crystal  symmetry  theory  bulk modulus [GPa]
PbCd3S4  Cm  DFT-PBEsol  38
Co2Pd3Ni4  C2/m  EAM (force field)  158
cubic lithium beryllium tin germanide (Li8Be4SnGe3)  P-43m  MACE-MPA-0 (machine-learned potential)  58
Hf4TaN4  I4/m  DFT-PBEsol  263